DFT results

Calculations on a surface Ru atom (bonded to H and 9 Ru, and to P of the adsorbate; 1.1 Å below the adsorbate-free surface's top heavy atom) beside reacted PH3 (split into PH2 (on Ru) and H (on Ru)) on (2×2)-O/Ru(0001) (0.25 ML, hcp hollow) (adsorbed at an areal density of 0.99/nm²) with RPBE ΔSCF on r2SCAN+rVV10 geometries (remark: its lab check passed, but had no case like this; other products may be lower) yield a Ru 3d5/2 binding energy (referenced to the Fermi level, calibrated to one measured line) of 279.69 eV and a Ru 3d5/2 binding energy shift relative to the substrate peak of -0.30 eV.